Simulation summary

| formula | space group | case | functional | remark | core-level Se 3d binding-energy shift (relative to the perfect crystal) [eV] | initial-state part of the Se 3d shift (relative to the perfect crystal) [eV] | final-state (screening) part of the Se 3d shift (relative to the perfect crystal) [eV] |
|---|---|---|---|---|---|---|---|
| zinc-blende ZnSe | F-43m | vacancy of Zn next to interstitial H, charge -1, atom: Se with 3 Zn at 2.39 to 2.40 Å, 2.3 Å from the defect | r²SCAN ΔSCF | such values missed their lab check, which had only other elements | -0.98 | -1.01 | 0.03 |